With r2SCAN+SOC, we obtain for Hf3Ga2 [P4/mbm] (+2% biaxial strain parallel to (001)) a volume of 19 A^3/atom.

Calculations on TiPt8 [I4/mmm] (ε_[110] = -2%, uniaxial) with PET-MAD-S 1.6 (machine-learned potential) yield a strain energy Es of 3.876 meV/atom and an applied uniaxial stress (σ > 0 for tension) of -4.004 GPa.

Calculations on Hg5ZnS4TeSe [Pm] (at a pressure of 1 GPa) with DFT-r2SCAN yield a first-shell Se bond distance (max.) of 2.676 angstrom and a relative volume variation of -1.732 %.

Calculations on MgTi4Co5 [P4/mmm] with PBEsol+DMFT yield a calculated VBM–CBM gap of 0.0 eV.

Calculations on CaLiSb2 [I4/mmm] with PET-OMAD-S (machine-learned potential) (remark: doubtful: it relaxed to a cell whose proportions differ from the given one's by over 8%; without LO-TO splitting) yield a highest phonon wavenumber at q = 0 (without LO–TO splitting) of 346 cm-1.

Calculations on ordered RuCoSi0.75Ge0.25 [Pm] with PET-OMat-S (machine-learned potential) yield a polycrystalline shear modulus in the Voigt-Reuss-Hill approximation of 85.03 GPa, a Hill Young's modulus EH of 225.6 GPa, a Poisson's ratio (Voigt–Reuss–Hill average) of 0.326, a longitudinal wave speed cL in a polycrystal of 6.056 km/s, an aggregate shear-wave velocity VS of 3.075 km/s and a ΘD (elastic) of 444.9 K.

With GAM, we obtain for Ag2UF6 [P-62m] a net spin moment of 0.2 μB per atom.

With DFT (LDA), we obtain for Ta2NbSe4 [Pm] an electronic DOS in a window of about ±0.4 eV centered on the Fermi energy of 0.436 states/eV per atom.

Calculations on ZnGaF5 [Immm] (ε_[100] = +3%, uniaxial) with PBEsol+D3(BJ) yield an average electron effective mass of 0.42 m_e.

With MACE-MPA-0 (machine-learned potential), we obtain for Au4Ga3Bi3 [P3m1] (-0.5% biaxial strain parallel to (0001)) a volume of 24 A^3/atom.

Calculations on Fe2N [P-3m1] with WC yield a net spin moment of 1.1 μB per atom. Measurements on Fe2N (ζ, Pbcn) find a saturation moment per atom of 0.033 μB.

Calculations on C4H20B4Cl2N2O6 [P-1] (at a pressure of 0.5 GPa) with HSE06+D3 yield a calculated VBM–CBM gap of 5.4 eV.

Calculations on Sn9Si2C [P3m1] (uniaxial [1-100] strain of -2.4%, laterally clamped) with optB86b-vdW yield an electronic DOS in a window of about ±0.4 eV centered on the Fermi energy of 0.224 states/eV per atom.

With HSEsol, we obtain for ZrMn4In [F-43m] (moments aligned ↑↑↓↓) (remark: doubtful: it includes the strain energy of another functional's geometry) an energy relative to the ferromagnetically initialized state of -108.1 meV per Mn atom.

With DFT-r2SCAN, we obtain for NaClF6 [R-3] an onset energy of strong light absorption (abs. coeff. 10/μm) of 3.198 eV, an optical reflectivity at a wavelength of 589 nm of 13.19 %, a real refractive index (589 nm) of 2.141 and an imaginary part of the refractive index at 589 nm of 0.000.

Calculations on Hf2CrMn [Fm-3m] (ε_[111] = -3%, uniaxial) with DFT-PBEsol yield an electronic DOS in a window of about ±0.2 eV centered on the Fermi energy of 1.127 states/eV per atom, a mean magnitude of the group velocity on the Fermi surface of 3.395 10⁵ m/s, a spin polarization near the Fermi level of -67.00 %, a largest atomic spin magnetic moment of 1.677 μB, a strain energy Es of 7.465 meV/atom and an applied uniaxial stress (σ > 0 for tension) of -4.864 GPa.